Relaxed structures from a DFT study of Be on Al's site next to a vacancy of As in AlAs (F-43m)

They can include metastable forms, forms that only their symmetry keeps from distorting, and reference structures, such as a clean host or a free molecule. Many lattices were held, and may come from another functional. Learned potentials proposed many of the starting structures, and made any amorphous part.

A supercell with the defect (31 Al, 31 As and 1 Be atoms, charge -1, net moment 1 μB), relaxed in r2SCAN:
63
Lattice="0 0 11.3573 0 11.3574 0 -11.3574 0 0" pbc="T T T"
Al -8.517 2.822 0.017
Al -2.833 2.823 0.017
Al -5.705 5.682 0.009
Al -0.006 5.661 0.004
As -9.958 1.409 1.431
As -4.27 1.414 1.425
As -1.417 4.253 1.447
As -9.937 7.1 1.404
As -4.237 7.092 1.413
As -7.119 9.936 1.394
As -1.389 9.922 1.423
As -7.13 4.278 1.454
Al -2.814 0.008 2.832
Al -5.687 8.514 2.823
Al -11.331 2.905 2.92
Al -5.683 2.855 2.85
Al -8.541 5.725 2.9
Al -2.813 5.695 2.873
Al -11.317 8.514 2.874
Al -8.532 11.347 2.851
As -4.272 9.963 4.233
As -7.12 1.446 4.263
As -1.389 1.417 4.276
As -4.264 4.28 4.277
As -1.384 7.104 4.303
As -7.143 7.178 4.31
As -9.854 9.874 4.323
As -9.991 4.435 4.424
Be -8.191 8.828 5.369
Al -2.837 8.548 5.65
Al -5.687 0.015 5.683
Al -8.534 2.896 5.684
Al -2.808 2.864 5.686
Al -5.699 5.722 5.687
Al -11.316 11.323 5.684
Al -11.297 6.037 6.069
As -7.143 9.884 7.019
As -9.936 1.435 7.097
As -4.237 1.426 7.105
As -7.113 4.295 7.115
As -1.398 4.294 7.129
As -4.235 7.102 7.095
As -1.381 9.892 7.093
Al -11.295 8.122 8.156
Al -5.705 2.832 8.514
Al -0.005 2.835 8.535
Al -8.632 5.733 8.466
Al -5.698 8.509 8.476
Al -8.54 11.297 8.472
Al -2.811 11.324 8.502
Al -2.868 5.644 8.553
As -9.991 9.772 9.761
As -7.129 1.385 9.918
As -1.417 1.393 9.944
As -7.112 7.081 9.904
As -1.398 7.067 9.901
As -4.262 9.92 9.917
As -9.936 4.241 9.955
As -4.293 4.229 9.968
Al -8.534 8.514 11.302
Al -2.807 8.511 11.332
Al -11.33 11.278 11.291
Al -5.681 11.347 11.341

A supercell with the defect (31 Al, 31 As and 1 Be atoms, charge -1, net moment 1 μB), relaxed in HSE06:
63
Lattice="0 0 11.3573 0 11.3574 0 -11.3574 0 0" pbc="T T T"
Al -8.517 2.821 0.019
Al -2.832 2.822 0.017
Al -5.704 5.681 0.009
Al -0.006 5.662 0.005
As -9.959 1.408 1.431
As -4.271 1.415 1.425
As -1.417 4.253 1.447
As -9.937 7.101 1.404
As -4.237 7.093 1.413
As -7.121 9.934 1.393
As -1.388 9.922 1.423
As -7.131 4.279 1.455
Al -2.814 0.01 2.83
Al -5.687 8.515 2.824
Al -11.328 2.908 2.923
Al -5.683 2.855 2.851
Al -8.541 5.727 2.902
Al -2.813 5.696 2.873
Al -11.316 8.513 2.875
Al -8.533 11.345 2.851
As -4.272 9.965 4.232
As -7.122 1.446 4.263
As -1.388 1.417 4.275
As -4.264 4.28 4.276
As -1.381 7.103 4.305
As -7.144 7.18 4.314
As -9.851 9.872 4.324
As -9.993 4.443 4.431
Be -8.192 8.825 5.371
Al -2.836 8.548 5.649
Al -5.688 0.015 5.682
Al -8.534 2.898 5.685
Al -2.807 2.865 5.686
Al -5.698 5.722 5.688
Al -11.316 11.322 5.683
Al -11.297 6.045 6.077
As -7.145 9.883 7.017
As -9.937 1.435 7.096
As -4.237 1.426 7.104
As -7.113 4.296 7.117
As -1.396 4.297 7.129
As -4.233 7.102 7.095
As -1.379 9.89 7.094
Al -11.295 8.116 8.151
Al -5.704 2.831 8.515
Al -0.006 2.835 8.535
Al -8.632 5.73 8.468
Al -5.698 8.509 8.474
Al -8.541 11.295 8.47
Al -2.812 11.323 8.5
Al -2.867 5.644 8.553
As -9.993 9.765 9.754
As -7.131 1.384 9.918
As -1.417 1.392 9.944
As -7.113 7.08 9.902
As -1.396 7.068 9.9
As -4.263 9.921 9.916
As -9.937 4.241 9.956
As -4.292 4.229 9.968
Al -8.534 8.513 11.299
Al -2.807 8.511 11.332
Al -11.328 11.274 11.288
Al -5.682 11.347 11.341

A supercell with the defect (31 Al, 31 As and 1 Be atoms, charge -1, net moment 1 μB), relaxed in PBEsol:
63
Lattice="0 0 11.3573 0 11.3574 0 -11.3574 0 0" pbc="T T T"
Al -8.519 2.827 0.013
Al -2.836 2.822 0.017
Al -0.01 5.66 0.005
As -9.957 1.409 1.431
As -4.272 1.413 1.426
As -1.419 4.25 1.449
As -9.936 7.102 1.399
As -4.238 7.088 1.406
As -7.119 9.934 1.396
As -1.385 9.917 1.429
As -7.133 4.281 1.453
Al -2.812 0.007 2.832
Al -5.684 2.855 2.848
Al -5.684 8.512 2.825
Al -11.329 2.904 2.923
Al -8.542 5.727 2.898
Al -2.811 5.696 2.875
Al -11.313 8.506 2.881
Al -8.536 11.34 2.857
As -4.266 9.959 4.238
As -7.12 1.443 4.263
As -1.385 1.411 4.279
As -4.266 4.28 4.277
As -1.364 7.084 4.319
As -7.15 7.18 4.316
As -9.849 9.861 4.335
As -9.994 4.442 4.429
Be -8.194 8.819 5.377
Al -5.685 0.014 5.685
Al -8.529 2.898 5.681
Al -2.805 2.866 5.683
Al -5.7 5.723 5.688
Al -2.82 8.545 5.653
Al -11.313 11.316 5.691
Al -11.258 6.034 6.086
As -7.151 9.88 7.017
As -9.936 1.441 7.095
As -4.238 1.434 7.108
As -7.134 4.318 7.12
As -1.391 4.303 7.124
As -4.23 7.104 7.092
As -1.362 9.878 7.113
Al -11.255 8.11 8.162
Al -8.696 5.772 8.426
Al -5.716 2.844 8.51
Al -0.01 2.835 8.538
Al -5.7 8.508 8.473
Al -8.542 11.299 8.469
Al -2.811 11.322 8.5
Al -2.867 5.645 8.552
As -9.993 9.768 9.755
As -7.133 1.387 9.916
As -1.419 1.39 9.947
As -9.939 4.25 9.947
As -7.133 7.076 9.881
As -1.39 7.073 9.893
As -4.265 9.92 9.915
As -4.295 4.23 9.967
Al -8.529 8.515 11.298
Al -2.804 8.514 11.33
Al -11.329 11.273 11.293
Al -5.683 11.348 11.34
Al -5.716 5.686 11.354

A supercell with the defect (31 Al, 31 As and 1 Be atoms, charge -1, net moment 1 μB), relaxed in RPBE:
63
Lattice="0 0 11.3573 0 11.3574 0 -11.3574 0 0" pbc="T T T"
Al -8.521 2.831 0.009
Al -2.834 2.822 0.018
Al -0.01 5.659 0.004
As -9.96 1.411 1.428
As -4.271 1.413 1.427
As -9.936 7.101 1.399
As -4.239 7.089 1.406
As -7.121 9.933 1.397
As -1.385 9.917 1.428
As -1.418 4.25 1.45
As -7.134 4.281 1.453
Al -2.812 0.008 2.832
Al -5.685 2.855 2.848
Al -5.687 8.51 2.828
Al -11.327 2.908 2.927
Al -8.543 5.727 2.899
Al -2.811 5.697 2.877
Al -11.315 8.504 2.881
Al -8.54 11.34 2.857
As -4.265 9.958 4.239
As -7.121 1.442 4.263
As -1.384 1.411 4.28
As -4.268 4.281 4.278
As -1.358 7.081 4.323
As -7.154 7.179 4.322
As -9.853 9.858 4.339
As -9.993 4.447 4.436
Be -8.199 8.818 5.379
Al -5.687 0.011 5.686
Al -8.527 2.9 5.683
Al -2.804 2.869 5.683
Al -5.701 5.724 5.691
Al -2.816 8.545 5.653
Al -11.315 11.315 5.694
Al -11.241 6.049 6.103
As -7.154 9.875 7.018
As -9.936 1.44 7.095
As -4.238 1.433 7.108
As -7.139 4.324 7.124
As -1.386 4.307 7.121
As -4.228 7.105 7.092
As -1.356 9.871 7.118
Al -11.239 8.09 8.148
Al -8.719 5.795 8.403
Al -5.718 2.845 8.511
Al -0.01 2.837 8.537
Al -5.701 8.506 8.474
Al -8.543 11.298 8.47
Al -2.81 11.319 8.5
Al -2.865 5.646 8.551
As -9.993 9.76 9.75
As -7.133 1.386 9.916
As -1.418 1.389 9.946
As -9.937 4.259 9.938
As -7.139 7.073 9.873
As -1.385 7.074 9.89
As -4.268 9.919 9.916
As -4.293 4.229 9.967
Al -8.527 8.514 11.297
Al -2.803 8.514 11.328
Al -11.327 11.269 11.288
Al -5.684 11.348 11.342
Al -5.718 5.686 11.351
